Computed values

MgF2(110) slab, reaction Mg(Me2amd)* + F* → Mg vacancy + MgF(Me2amd)(g) (Me2amd = N,N'-dimethylacetamidinate) at a top Mg atom (originally bonded to 5 F), 1.58 nm² cell
functional: rev-vdW-DF2//r2SCAN+rVV10
remark: not checked against measurements
ΔE_des of the etch product: 4.93 eV

rutile SnO2 (P4_2/mnm), Zn_{Sn}-N_{O} pair, charge -2, spin 1/2, about C2v symmetry
functional: r2SCAN on HSE06 geometries
sum of N atomic spin populations: 0.93 electrons
sum of O atomic spin populations: 0.08 electrons
sum of Sn atomic spin populations: -0.01 electrons
sum of Zn atomic spin populations: 0.00 electrons

tantalum silicide TaSi2 (P6_222), chlorine trapped by the tantalum vacancy, Cl next to 5 Si and 1 Ta, including the vacancy's formation, Cl taken from HCl with release of H2, removed Ta referred to the pure element
functional: r²SCAN
remark: not checked against measurements
heat of solution without zero-point correction: 6.86 eV
ZPE-corrected solution energy: 6.86 eV

a single Os adatom on Au(111)
functional: GGA-PBEsol
remark: the same calculation in r2SCAN+rVV10 missed its lab check on barriers
surface migration energy by the hopping mechanism, easiest direction: 0.113 eV
exchange diffusion barrier with a surface atom: 0.633 eV